Computed values

formula	space group	method	phonon free energy at 50 K [meV per atom]	phonon free energy at 100 K [meV per atom]	phonon free energy at 200 K [meV per atom]	phonon free energy at 298 K [meV per atom]	phonon free energy at 600 K [meV per atom]	phonon free energy at 1000 K [meV per atom]
CoMgO2	P21/m	r2SCAN+U	65	64	58	44	-35	-196
O1-CoO2	P-3m1	r2SCAN+U+rVV10	85	84	79	69	5	-133
chalcopyrite lithium aluminum telluride	-	r2SCAN+rVV10	35	30	9	-22	-159	-398
NaCoF3	Pnma	r2SCAN+U	45	43	30	8	-100	-302
BiAgSrSe3	P21/m	r2SCAN+rVV10	18	10	-19	-60	-231	-518
PtCa4O6	R-3c	r2SCAN meta-GGA	59	57	48	31	-61	-238
MnPS3	P-31m	r2SCAN+rVV10	48	45	31	8	-102	-305
Al2Nb3N	P4132	r2SCAN meta-GGA	52	51	41	22	-74	-259
BaSb	P-6m2	r2SCAN+rVV10	14	5	-28	-73	-256	-559
Ta2ThO7	C2/m	r2SCAN meta-GGA	67	65	55	38	-51	-224
Ni9CuO10	P-1	r2SCAN+U	59	58	50	34	-52	-223
Cr2AlMnSe6	R3	r2SCAN meta-GGA	31	28	9	-20	-152	-386
Cr4MnZnTe8	F-43m	r2SCAN+rVV10	26	21	-1	-34	-181	-434
Ag2La2O2TeSe	P4mm	r2SCAN meta-GGA	30	24	1	-33	-180	-434
Al2Ca3Si3O12 garnet	-	r2SCAN meta-GGA	89	88	84	73	10	-126
ZnGeAsP	Cc	r2SCAN meta-GGA	39	36	20	-6	-127	-346